formula  symmetry  case  theory  electron affinity [eV]
(110) tetragonal YScInN3 surface  No. 107  thickness t = 9.4 Å  DFT (PBE)  2.79
(001) wolframite-type ScTaO4 surface  -  thickness t = 5.1 Å  DFT (PBEsol)  3.95